First-principles data

Formula; Symmetry; Case; Method; Remark; (0001) out-of-plane strain [%]
Mg2EuAs2; P-3m1; -1.5% biaxial strain in the (0001) plane; DFT-PBEsol; -; 1.000
rhombohedral LiSc2TaO6; R3, rhombohedral; +1.5% (0001) biaxial strain; DFT-HSE06; -; -0.857
rhombohedral HfCoNiSi3; R3m, rhombohedral; -0.5% (0001) biaxial strain; DFT-r2SCAN; -; 0.435
hexagonal Ni6Ge2Si; P-62m, hexagonal; +2% (0001) biaxial strain; DFT-PBEsol; -; -4.077
LiSc2NbO6; R3; +4.5% biaxial strain in the (0001) plane; DFT-HSE06; -; -2.399
rhombohedral Mg2Zn3S4Te; R3m, rhombohedral; +1.5% (0001) biaxial strain; DFT-HSE06; -; -0.908
AlZn3; R-3m; -3% biaxial strain in the (0001) plane; DFT-r2SCAN; doubtful: the k-mesh, or the interpolation on it, may be too coarse; 6.000
trigonal Sc2InAl3N6; P-3m1, trigonal; +0.8% (0001) biaxial strain; DFT-r2SCAN; -; -0.278